Calculated properties

PBEsol on r2SCAN geometries predicts that In_Cu in a-Cu50Ta50 (arithmetic mean over sites) (remark: the same calculation in r2SCAN missed its lab check; a learned potential made the glass; only 1 site gave a value; sites were chosen for an easy hop of the host's atom) has an activation energy offset from copper self-diffusion by vacancy hopping (migration energy difference minus vacancy binding energy) of -0.21 eV. PBEsol on r2SCAN geometries predicts that Zn on Cu's site in amorphous Cu50Zr50 (mean over sites) (remark: the same calculation in r2SCAN missed its lab check; a learned potential made the glass; some hops end in hardly any well; only 1 site gave a value; sites were chosen for an easy hop of the host's atom) has an activation energy offset from copper self-diffusion by vacancy hopping (migration energy difference minus vacancy binding energy) of -0.26 eV.